First-principles data

compound	symmetry	case	experiment	functional	remark	result
Bi3SbTe6	R3m	-	-	hybrid DFT (HSE06)	-	computed Eg 0.75 eV
Lu2Ir5B4	Fmmm	-	-	DFT (LDA)	-	electronic DOS in a window of about ±0.4 eV centered on the Fermi energy 0.270 states/eV per atom
In2AsP	P4/mmm	+1.5% shear deformation between [001] and [110]	-	DFT (PBEsol)	doubtful	average electron speed at the Fermi level 6.798 10⁵ m/s
YAg4In	Cmmm	-	-	PET-OMat-S (machine-learned potential)	-	formation enthalpy -0.18 eV per atom
MgHf2Ni4Al	P-3m1	+0.5% isotropic strain within the (10-10) plane	-	MACE-MPA-0 (machine-learned potential)	-	strain energy per atom 0.612 meV per atom; average of the two in-plane principal stresses (tension taken as positive) 1.312 GPa
TeO2	Fdd2	-	TeO2 (amorphous): optical gap 3.44 eV	DFT (r2SCAN)	doubtful: it relaxed to a cell whose proportions differ from the given one's by over 8%	computed Eg 3.54 eV
TiVGe	I4/mmm	-	-	DFT (r2SCAN)	-	average volume per atom 15.0 Å³ per atom
ZnY2SnN4	I-42m	-	-	DFT (r2SCAN)	-	computed Eg 1.04 eV